Simulation summary

According to PBE, low cristobalite (silica) has a structural energy difference relative to the C2221 form of -0.48 meV atom⁻¹.